First-principles data

formula & space group & case & method & remark & result \\
\hline
wurtzite AlN & P6$_{3}$mc & Ni interstitial defect (Ni$_{i}$), spin-1/2 defect with q = +1, phonon-electron scattering omitted, mean over crystal directions & r2SCAN + T-matrix and Boltzmann transport & this method missed its lab check on dopants that give free carriers; the defect's scattering is probably a little low; leaves out scattering by the defect's spin or reorientation & lattice contribution to the thermal conductivity at 300 K with 1 × 10¹⁷ defects per cm³ 342 W/m·K; 300 K lattice thermal conductivity at a defect density of 1E18 cm-3 326 W/m·K; k$_{L}$ (300 K, defect conc. 1e19 cm⁻³) 250 W/m·K; lattice contribution to the thermal conductivity at 300 K with 1 × 10²⁰ defects per cm³ 115 W/m·K; lattice thermal conductivity at 300 K for a defect concentration of 1 × 10²¹ cm⁻³ 32.4 W/m·K \\
cubic In$_{2}$O$_{3}$ & - & Li incorporated on the In sublattice (Li$_{In}$), In site of C2 symmetry, charge state +1, 1 unpaired electrons, carrier scattering excluded & r2SCAN + T-matrix and Boltzmann transport & this method missed its lab check on dopants that give free carriers; the defect's scattering is probably a little low; leaves out scattering by the defect's spin or reorientation; rough, as it's largely extrapolated to long waves; rough, as an atom is too loosely held to be harmonic & lattice thermal conductivity at 300 K for a defect concentration of 1 × 10²¹ cm⁻³ 4.82 W/m·K \\